1. ordered Hf0.5Zr0.5O2 (space group Pc), scandium dopant on a hafnium site adjacent to the hydrogen interstitial, ordered alloy, lowest-energy configuration for each charge state: DD-r2SCAN (remark: the supercell may bias an open shell's anisotropy; not checked against measurements) slope of the formation energy with tensile biaxial strain in the (001) plane (charge +1, Fermi level at the valence band top) -9 meV/%, slope of the formation energy with tensile strain under uniaxial stress along [100] (charge +1, Fermi level at the valence band top) -13 meV/%
2. IGZO (space group P2/m), gallium-on-zinc antisite defect adjacent to a zinc-on-gallium antisite defect, ordered cation arrangement, net magnetization 1 μB (q = +1), 0 μB (q = 0), local-minimum rather than ground-state structure for q = 0: DD-r2SCAN (remark: the carrier changes its orbital on the way; such barriers missed their lab check, and real ones can be far lower) classical capture barrier from the configuration-coordinate curves (electron capture at charge +1) 0.74 eV, Marcus capture barrier (electron capture at charge +1) 1.10 eV, Marcus capture barrier (hole capture at charge 0) 0.00 eV